Relaxed structures from a DFT study of SiH3SiH2SiH2 adsorbed on Si-terminated tetragonal WSi2(112) precovered with 6.4 Br per nm²

They can include metastable forms and reference structures, such as a clean host or a free molecule. Learned potentials proposed many of the starting structures, and made any amorphous part.

A slab (Br8H7Si63W24), relaxed in rev-vdW-DF2 with the first 48 atoms held:
102
Lattice="12.8777 0 0 -3.2607 9.6582 0 0 0 27.5" pbc="T T F"
Si 3.079 3.092 6
Si 9.518 3.092 6
Si -0.154 6.311 6
Si 6.285 6.311 6
Si 3.051 9.531 6
Si 9.49 9.531 6
Si 5.51 2.3 6.67
Si 11.949 2.3 6.67
Si 2.276 5.519 6.67
Si 8.715 5.519 6.67
Si -0.957 8.739 6.67
Si 5.482 8.739 6.67
W 1.479 1.485 7.322
W 7.918 1.485 7.322
W 4.685 4.705 7.322
W 11.124 4.705 7.322
W 1.451 7.924 7.322
W 7.89 7.924 7.322
Si 3.887 0.671 7.973
Si 10.326 0.671 7.973
Si 0.654 3.89 7.973
Si 7.093 3.89 7.973
Si 3.86 7.109 7.973
Si 10.299 7.109 7.973
Si 3.085 3.098 8.643
Si 9.524 3.098 8.643
Si -0.148 6.317 8.643
Si 6.29 6.317 8.643
Si 3.057 9.537 8.643
Si 9.496 9.537 8.643
W 5.493 2.283 9.294
W 11.932 2.283 9.294
W 2.26 5.503 9.294
W 8.699 5.503 9.294
W -0.973 8.722 9.294
W 5.465 8.722 9.294
Si 1.462 1.468 9.946
Si 7.901 1.468 9.946
Si 4.668 4.688 9.946
Si 11.107 4.688 9.946
Si 1.435 7.907 9.946
Si 7.874 7.907 9.946
Si 3.893 0.676 10.616
Si 10.332 0.676 10.616
Si 0.66 3.896 10.616
Si 7.099 3.896 10.616
Si 3.866 7.115 10.616
Si 10.304 7.115 10.616
W 6.276 6.309 11.243
W 3.095 3.078 11.291
W 9.525 3.075 11.267
W -0.16 6.319 11.25
W 3.055 9.533 11.267
W 9.465 9.538 11.274
Si 11.938 2.3 11.869
Si 2.285 5.499 11.88
Si 8.673 5.529 11.898
Si -0.986 8.732 11.884
Si 5.421 8.749 11.887
Si 5.51 2.256 12.094
Si 7.939 1.508 12.631
Si 1.41 7.889 12.553
Si 1.478 1.47 12.749
Si 4.735 4.725 12.702
Si 7.878 7.856 12.731
Si 11.114 4.681 12.786
W 0.672 3.909 13.118
W 10.31 7.131 13.135
W 3.883 0.609 13.219
W 7.174 3.962 13.197
W 3.834 7.136 13.16
W 10.358 0.71 13.295
Si 9.552 3.064 13.84
Si -0.207 6.283 13.842
Si 9.496 9.46 13.848
Si 3.013 3.248 13.851
Si 5.796 8.365 14.267
Si 2.611 9.035 14.299
Si -0.587 2.201 14.449
Si 6.066 6.006 14.364
Si 9.041 5.413 14.507
Si 2.129 5.692 14.537
Si -0.962 8.745 14.544
Si 4.425 1.92 15.202
Br 6.617 2.791 15.535
Si 10.194 0.223 15.858
H 5.733 8.662 15.901
H 7.955 8.876 16.322
Br 5.531 5.869 16.618
Br 2.735 8.969 16.594
Br -0.448 2.144 16.742
Br 1.836 5.438 16.769
Br 9.206 5.355 16.764
Br -1.173 8.487 16.78
Br 3.654 2.136 17.278
Si 9.29 1.173 17.833
H 7.822 0.935 17.934
H 9.546 2.639 17.87
H 11.897 0.082 19.322
H 6.782 8.162 19.319
Si 7.159 9.598 19.483
H 10.025 0.402 20.847

A slab (Br8H7Si63W24), relaxed in rev-vdW-DF2 with the first 48 atoms held:
102
Lattice="12.8777 0 0 -3.2607 9.6582 0 0 0 27.5" pbc="T T F"
Si 3.079 3.092 6
Si 9.518 3.092 6
Si -0.154 6.311 6
Si 6.285 6.311 6
Si 3.051 9.531 6
Si 9.49 9.531 6
Si 5.51 2.3 6.67
Si 11.949 2.3 6.67
Si 2.276 5.519 6.67
Si 8.715 5.519 6.67
Si -0.957 8.739 6.67
Si 5.482 8.739 6.67
W 1.479 1.485 7.322
W 7.918 1.485 7.322
W 4.685 4.705 7.322
W 11.124 4.705 7.322
W 1.451 7.924 7.322
W 7.89 7.924 7.322
Si 3.887 0.671 7.973
Si 10.326 0.671 7.973
Si 0.654 3.89 7.973
Si 7.093 3.89 7.973
Si 3.86 7.109 7.973
Si 10.299 7.109 7.973
Si 3.085 3.098 8.643
Si 9.524 3.098 8.643
Si -0.148 6.317 8.643
Si 6.29 6.317 8.643
Si 3.057 9.537 8.643
Si 9.496 9.537 8.643
W 5.493 2.283 9.294
W 11.932 2.283 9.294
W 2.26 5.503 9.294
W 8.699 5.503 9.294
W -0.973 8.722 9.294
W 5.465 8.722 9.294
Si 1.462 1.468 9.946
Si 7.901 1.468 9.946
Si 4.668 4.688 9.946
Si 11.107 4.688 9.946
Si 1.435 7.907 9.946
Si 7.874 7.907 9.946
Si 3.893 0.676 10.616
Si 10.332 0.676 10.616
Si 0.66 3.896 10.616
Si 7.099 3.896 10.616
Si 3.866 7.115 10.616
Si 10.304 7.115 10.616
W 3.04 9.54 11.245
W 3.09 3.073 11.295
W 9.515 3.078 11.271
W -0.14 6.319 11.261
W 6.28 6.301 11.257
W 9.482 9.533 11.276
Si 5.445 2.346 11.904
Si 11.955 2.286 11.875
Si 2.284 5.514 11.89
Si 8.669 5.506 11.932
Si -0.946 8.729 11.875
Si 5.4 8.745 11.878
Si 8.08 1.426 12.598
Si 1.466 7.937 12.62
Si 7.949 7.861 12.687
Si 1.483 1.445 12.754
Si 4.724 4.715 12.756
Si 11.109 4.694 12.76
W 0.649 3.906 13.109
W 10.335 7.113 13.124
W 10.416 0.725 13.246
W 3.851 7.122 13.179
W 3.918 0.599 13.261
W 7.153 3.947 13.261
Si 9.587 3.083 13.849
Si -0.153 6.242 13.849
Si 2.967 3.357 13.859
Si 9.546 9.455 13.873
Si 6.25 1.505 13.985
Si 5.991 8.208 14.129
Si -0.594 2.208 14.493
Si 6.026 5.932 14.454
Si -0.877 8.576 14.48
Si 9.085 5.399 14.562
Si 2.205 5.645 14.554
Si 2.743 8.915 14.566
Br 3.435 1.9 15.628
Br 9.644 0.082 15.849
Br 6.828 2.893 15.815
Br 5.69 5.95 16.733
Br -1.048 8.515 16.748
Br -0.544 2.166 16.761
H -1.774 5.259 16.757
Br 1.983 5.323 16.789
Br 2.642 8.966 16.837
Si 9.606 5.254 16.875
H 9.202 3.931 17.45
H 8.625 8.231 17.554
Si 8.93 6.985 18.32
H 7.693 6.555 19.04
H -0.981 6.646 19.506
Si -2.241 7.336 19.912
H -1.954 8.794 20.071
H 10.202 6.787 21.231

A slab (Br8H7Si63W24), relaxed in rev-vdW-DF2 with the first 48 atoms held:
102
Lattice="12.8777 0 0 -3.2607 9.6582 0 0 0 27.5" pbc="T T F"
Si 3.079 3.092 6
Si 9.518 3.092 6
Si -0.154 6.311 6
Si 6.285 6.311 6
Si 3.051 9.531 6
Si 9.49 9.531 6
Si 5.51 2.3 6.67
Si 11.949 2.3 6.67
Si 2.276 5.519 6.67
Si 8.715 5.519 6.67
Si -0.957 8.739 6.67
Si 5.482 8.739 6.67
W 1.479 1.485 7.322
W 7.918 1.485 7.322
W 4.685 4.705 7.322
W 11.124 4.705 7.322
W 1.451 7.924 7.322
W 7.89 7.924 7.322
Si 3.887 0.671 7.973
Si 10.326 0.671 7.973
Si 0.654 3.89 7.973
Si 7.093 3.89 7.973
Si 3.86 7.109 7.973
Si 10.299 7.109 7.973
Si 3.085 3.098 8.643
Si 9.524 3.098 8.643
Si -0.148 6.317 8.643
Si 6.29 6.317 8.643
Si 3.057 9.537 8.643
Si 9.496 9.537 8.643
W 5.493 2.283 9.294
W 11.932 2.283 9.294
W 2.26 5.503 9.294
W 8.699 5.503 9.294
W -0.973 8.722 9.294
W 5.465 8.722 9.294
Si 1.462 1.468 9.946
Si 7.901 1.468 9.946
Si 4.668 4.688 9.946
Si 11.107 4.688 9.946
Si 1.435 7.907 9.946
Si 7.874 7.907 9.946
Si 3.893 0.676 10.616
Si 10.332 0.676 10.616
Si 0.66 3.896 10.616
Si 7.099 3.896 10.616
Si 3.866 7.115 10.616
Si 10.304 7.115 10.616
W 3.1 3.067 11.318
W 9.51 3.074 11.272
W -0.149 6.327 11.253
W 6.281 6.294 11.255
W 3.031 9.544 11.257
W 9.482 9.533 11.286
Si 5.456 2.337 11.902
Si 11.961 2.28 11.874
Si 2.281 5.515 11.878
Si 8.662 5.508 11.911
Si -0.956 8.733 11.885
Si 5.401 8.743 11.876
Si 8.066 1.426 12.604
Si 1.461 7.933 12.648
Si 4.717 4.698 12.735
Si 11.123 4.682 12.737
Si 7.952 7.858 12.693
Si 1.49 1.465 12.78
W 0.663 3.916 13.098
W 10.332 7.103 13.123
W 10.411 0.725 13.241
W 3.86 7.101 13.166
W 3.909 0.604 13.334
W 7.157 3.942 13.268
Si 9.589 3.077 13.836
Si -0.158 6.255 13.833
Si 3.001 3.287 13.896
Si 9.547 9.488 13.887
Si 6.226 1.516 14.015
Si 6.003 8.199 14.123
Si 5.997 5.924 14.438
Si -0.695 2.316 14.494
Si 9.119 5.4 14.52
Si 2.156 5.648 14.517
Si -0.935 8.555 14.503
Si 2.829 8.91 14.548
H 3.949 0.643 15.222
Br 9.644 0.071 15.843
Si 3.158 1.961 15.772
Br 6.759 2.924 15.833
H 1.741 1.52 15.938
Br 5.611 6.022 16.703
Br 11.98 2.432 16.758
Br 1.899 5.293 16.761
Br 9.27 5.335 16.774
Br -1.022 8.373 16.773
Br 2.726 8.835 16.817
Si 3.993 2.411 17.942
H 4.525 3.798 18.013
H 5.076 1.451 18.298
H 1.455 0.861 19.15
H 1.212 3.284 19.269
Si 2.166 2.147 19.404
H 2.717 2.135 20.794

A slab (Br8Si60W24), relaxed in rev-vdW-DF2 with the first 48 atoms held:
92
Lattice="12.8777 0 0 -3.2607 9.6582 0 0 0 27.5" pbc="T T F"
Si 3.079 3.092 6
Si 9.518 3.092 6
Si -0.154 6.311 6
Si 6.285 6.311 6
Si 3.051 9.531 6
Si 9.49 9.531 6
Si 5.51 2.3 6.67
Si 11.949 2.3 6.67
Si 2.276 5.519 6.67
Si 8.715 5.519 6.67
Si -0.957 8.739 6.67
Si 5.482 8.739 6.67
W 1.479 1.485 7.322
W 7.918 1.485 7.322
W 4.685 4.705 7.322
W 11.124 4.705 7.322
W 1.451 7.924 7.322
W 7.89 7.924 7.322
Si 3.887 0.671 7.973
Si 10.326 0.671 7.973
Si 0.654 3.89 7.973
Si 7.093 3.89 7.973
Si 3.86 7.109 7.973
Si 10.299 7.109 7.973
Si 3.085 3.098 8.643
Si 9.524 3.098 8.643
Si -0.148 6.317 8.643
Si 6.29 6.317 8.643
Si 3.057 9.537 8.643
Si 9.496 9.537 8.643
W 5.493 2.283 9.294
W 11.932 2.283 9.294
W 2.26 5.503 9.294
W 8.699 5.503 9.294
W -0.973 8.722 9.294
W 5.465 8.722 9.294
Si 1.462 1.468 9.946
Si 7.901 1.468 9.946
Si 4.668 4.688 9.946
Si 11.107 4.688 9.946
Si 1.435 7.907 9.946
Si 7.874 7.907 9.946
Si 3.893 0.676 10.616
Si 10.332 0.676 10.616
Si 0.66 3.896 10.616
Si 7.099 3.896 10.616
Si 3.866 7.115 10.616
Si 10.304 7.115 10.616
W 3.077 3.084 11.241
W 3.043 9.528 11.24
W 9.517 3.1 11.256
W -0.148 6.317 11.256
W 6.287 6.313 11.254
W 9.498 9.536 11.258
Si 11.954 2.301 11.868
Si 2.293 5.516 11.868
Si 8.703 5.513 11.88
Si -0.953 8.744 11.892
Si 5.474 8.763 11.867
Si 5.499 2.285 12.033
Si 1.453 1.473 12.804
Si 7.879 1.466 12.822
Si 4.67 4.668 12.794
Si 11.102 4.685 12.766
Si 1.439 7.899 12.795
Si 7.868 7.905 12.775
W 10.359 0.69 13.134
W 0.669 3.914 13.136
W 3.881 7.135 13.136
W 10.316 7.128 13.132
W 3.888 0.671 13.22
W 7.154 3.953 13.198
Si 9.515 3.047 13.848
Si 6.246 6.295 13.84
Si 3.039 3.104 13.858
Si -0.197 6.271 13.853
Si 3.07 9.488 13.864
Si 9.448 9.5 13.863
Si 11.965 2.385 14.481
Si 2.288 5.602 14.471
Si 8.823 5.574 14.488
Si 5.638 8.708 14.477
Si -0.963 8.753 14.517
Si 4.574 1.357 15.507
Br 6.298 3.128 15.614
Br 11.945 2.372 16.739
Br 8.812 5.533 16.744
Br 2.214 5.777 16.717
Br -1.229 8.444 16.744
Br 5.83 8.632 16.724
Br 3.098 2.349 16.939
Br 2.367 9.588 16.945
